Simulation summary

r²SCAN+D3(BJ)-ATM gives a neutral Ag-on-Sn antisite defect (Ag_Sn) in ScAgSnS4 in Imma, No. 74 (28 atoms per supercell, pure elements as reference) a defect formation energy of 2.75 eV. GGA-PBEsol gives a neutral Sr vacancy in SrLaGe4 in I-4m2 (30-atom cell, from the pure elements) a defect formation energy of 2.96 eV. r²SCAN+D3(BJ)-ATM predicts that the neutral Sc self-interstitial (Sc_i) in Y3Sc3In2N8 in Pm, No. 6 (32 atoms per supercell, pure elements as reference) has a defect formation energy of 5.10 eV. PBEsol+D3(BJ) predicts that a neutral Cs monovacancy (V_Cs) in Cs2NaTlF6 in Fm-3m, No. 225 (40 atoms per supercell, pure elements as reference) (remark: doubtful: it includes the strain energy of another functional's geometry) has a defect formation energy of 7.65 eV. SCAN+rVV10 predicts that a neutral Cl monovacancy (V_Cl) in ZrBr2Cl in Amm2, No. 38 (32 atoms per supercell, pure elements as reference) (remark: doubtful: it includes the strain energy of another functional's geometry) has a defect formation energy of 4.54 eV. r²SCAN+rVV10 gives a neutral Ti-on-Cu antisite defect (Ti_Cu) (next to 4 Co, 4 Cu and 6 Ti) in Ti4CoCu3 in I4mm, No. 107 (32 atoms per supercell, pure elements as reference) a defect formation energy of 0.84 eV. r²SCAN gives a neutral Zn monovacancy (V_Zn) (site 5 of 6) in ordered ZnS0.5Te0.5 in Cm, No. 8 (36 atoms per supercell, pure elements as reference) (remark: doubtful: it includes the strain energy of another functional's geometry) a defect formation energy of 3.13 eV. PET-OMat-S (machine-learned potential) predicts that a neutral Fe vacancy (site 1 of 4) in Fe9Pt2Ni in P4/mmm (48-atom cell, from the pure elements) has a defect formation energy of 1.47 eV. MACE-MPA-0 (machine-learned potential) gives a neutral S monovacancy (V_S) (9-fold site) in Bi2OS2 in Cmc2_1, No. 36 (30 atoms per supercell, pure elements as reference) (remark: doubtful: it relaxed to a cell whose proportions differ from the given one's by over 8%) a defect formation energy of 1.76 eV. r²SCAN predicts that a neutral In-on-Ga antisite defect (In_Ga) (site 2 of 2) in InGa3Al2N6 in C222, No. 21 (24 atoms per supercell, pure elements as reference) has a defect formation energy of 1.52 eV. PBEsol+D3 gives a neutral Al-on-Ga antisite (site 2 of 3) in InGa3Al2Sb6 in C2 (36-atom cell, from the pure elements) (remark: doubtful: it includes the strain energy of another functional's geometry) a defect formation energy of -0.02 eV. BEEF-vdW predicts that a neutral Se monovacancy (V_Se) (site 5 of 7) in Hf3Sn2S3Se7 in P3m1, No. 156 (45 atoms per supercell, pure elements as reference) (remark: doubtful: it includes the strain energy of another functional's geometry) has a defect formation energy of 0.87 eV. HSE gives a neutral Hg vacancy in LaPdHg in P31m (27-atom cell, from the pure elements) (remark: doubtful: it includes the strain energy of another functional's geometry) a defect formation energy of 1.71 eV. HSE gives a neutral Al monovacancy (V_Al) (next to 2 Ag and 10 Cu) in Ag2Cu7Al3 in Imm2, No. 44 (36 atoms per supercell, pure elements as reference) (remark: doubtful: it includes the strain energy of another functional's geometry) a defect formation energy of 1.54 eV. r²SCAN+rVV10 predicts that the neutral O interstitial (O_i) in ordered SnS0.2Te0.8 in C2/m, No. 12 (30 atoms per supercell, pure elements as reference) (remark: doubtful: the cells may differ in a second way, such as a distortion that only some of them made, so their differences needn't come from the stated change) has a defect formation energy of -1.17 eV. GGA-PBEsol gives a neutral Se monovacancy (V_Se) (site 2 of 4) in ordered Mg0.5Hg0.5Se in P1, No. 1 (32 atoms per supercell, pure elements as reference) a defect formation energy of 1.49 eV.